DFT results

FeCoGaSi in F-43m by DFT-LDA → DOS near E_F (about ±0.4 eV) 0.605 states/eV per atom